ScSi2NbO8 in I-4m2
functional: GGA-PBEsol
E_form: -2.97 eV/atom

FeIr7 in Fm-3m
functional: LDA
remark: not the ground state; doubtful
E_form: -0.01 eV/atom

VFe3 in Pm-3m
functional: RPA@PBEsol
remark: doubtful: it includes the strain energy of another functional's geometry
E_form: -0.01 eV/atom

Hf3ZrCN3 in Pmmm
functional: HSE
E_form: -1.66 eV/atom

Ta3MoN4 in P-6m2
functional: r²SCAN
E_form: -1.10 eV/atom

Rh2AgIn3 in P4/mmm
functional: SevenNet-l3i5 (machine-learned potential)
E_form: -0.31 eV/atom

LaRuNi in Imma
functional: HSE
remark: doubtful: it includes the strain energy of another functional's geometry
E_form: -0.25 eV/atom

HfTi2GeO8 in Imm2
functional: MACE-MPA-0 (machine-learned potential)
E_form: -2.93 eV/atom

Zn3Au4Sn in Im-3m
functional: PET-OMat-S (machine-learned potential)
E_form: -0.09 eV/atom

Na3TaSe2Po2 in Fmm2
functional: PBEsol+SOC
remark: doubtful: it includes the strain energy of another functional's geometry
E_form: -0.59 eV/atom

Ag3TaSe4 in P-43m
functional: PET-MAD-S 1.6+D3(BJ) (machine-learned potential)
E_form: -0.41 eV/atom

Hf2AlSiGe in Imm2
functional: RPA@r²SCAN
E_form: -0.53 eV/atom

ScRuCo2C in P4/mmm
functional: GGA-PBEsol
E_form: -0.35 eV/atom

BaNiZn in P63/mmc
functional: GGA-PBEsol
E_form: -0.07 eV/atom

K2Na2SiCN4 in Cm
functional: r²SCAN
E_form: -0.34 eV/atom

Mg4Al in Immm
functional: HSE
remark: doubtful: it includes the strain energy of another functional's geometry
E_form: 0.02 eV/atom

zirconium silicate in P6_3mc
functional: r²SCAN
E_form: -3.20 eV/atom
lab value: ZrSiO4 (phase not stated): formation enthalpy -2034.7 kJ/mol (298 K)

Pd5ZnP in P4/mmm
functional: GGA-PBEsol
E_form: -0.51 eV/atom

Al2Ga2S5Se in C2
functional: rev-vdW-DF2
remark: doubtful: it includes the strain energy of another functional's geometry
E_form: -0.86 eV/atom

Ru2ZnP in P4/mmm
functional: rev-vdW-DF2
E_form: -0.24 eV/atom

AgBS2 in C2/c
functional: rVV10
E_form: -0.33 eV/atom

TiVCN in P4mm
functional: GGA-PBEsol
E_form: -1.14 eV/atom

BiSb3P4Te4 in P1
functional: r²SCAN+D3(BJ)
E_form: 0.10 eV/atom

TaNbC2 in Pmmn
functional: GGA-PBEsol
E_form: -0.66 eV/atom